Simulation summary

NaSb₃O₉ (space group P6/mmm, #191), +2% (0001) biaxial strain by DFT-PBEsol (remark: doubtful) => D(E) averaged from about 0.4 eV below to about 0.4 eV above E_F 0.529 states/eV per atom
Ir₂Al₉ (space group P2₁/c, #14), -2.4% uniaxial strain parallel to [001] by DFT-PBE => D(E) averaged from about 0.4 eV below to about 0.4 eV above E_F 0.217 states/eV per atom, E_strain 6.113 meV atom⁻¹, axial stress under uniaxial loading (tensile positive) -4.978 GPa
Cu4SnBi10 (space group R3m) by rev-vdW-DF2 (remark: doubtful: the cell's symmetry or starting geometry may have kept it from a lower structure) => D(E) averaged from about 0.4 eV below to about 0.4 eV above E_F 0.306 states/eV per atom
La3Pt3As4 (space group I-43d) by DFT-PBEsol => D(E) averaged from about 0.4 eV below to about 0.4 eV above E_F 0.786 states/eV per atom
RuRh₂Ni₃Al₆ (space group Pmm2, #25) by DFT-PBEsol => D(E) averaged from about 0.4 eV below to about 0.4 eV above E_F 0.417 states/eV per atom
TiV₃Co₄Si₄ (space group Pm, #6), +1.6% uniaxial strain parallel to [100] by DFT-PBE => D(E) averaged from about 0.4 eV below to about 0.4 eV above E_F 0.737 states/eV per atom
Mg₃Ru₂ (space group P4₁32, #213), +1% (001) biaxial strain by SCAN => D(E) averaged from about 0.4 eV below to about 0.4 eV above E_F 0.469 states/eV per atom
B3Al3PSb5 (space group P3m1) by DFT-PBE => D(E) averaged from about 0.4 eV below to about 0.4 eV above E_F 0.096 states/eV per atom
TiV₂NbO₈ (space group Cmmm, #65), +2.4% (100) biaxial strain by DFT-PBEsol => D(E) averaged from about 0.4 eV below to about 0.4 eV above E_F 0.465 states/eV per atom, spin polarization near the Fermi level 92.76 %, maximum spin magnetic moment on a single atom 1.078 μB, E_strain 19.44 meV atom⁻¹, average in-plane normal stress (+ tensile, − compressive) 11.90 GPa
Zr₃W₃Al₂C₄ (space group P-3m1, #164), lattice parameters set to Ti₃W₃Al₂C₄ values by DFT-PBE => D(E) averaged from about 0.4 eV below to about 0.4 eV above E_F 0.313 states/eV per atom
ZrMn₆Al₃As₃ (space group P-6m2, #187) by SCAN => D(E) averaged from about 0.4 eV below to about 0.4 eV above E_F 0.384 states/eV per atom, spin polarization near the Fermi level -15.63 %, maximum spin magnetic moment on a single atom 2.404 μB
Re₂WMoTe₈ (space group Pm, #6) by optB88-vdW => D(E) averaged from about 0.4 eV below to about 0.4 eV above E_F 0.487 states/eV per atom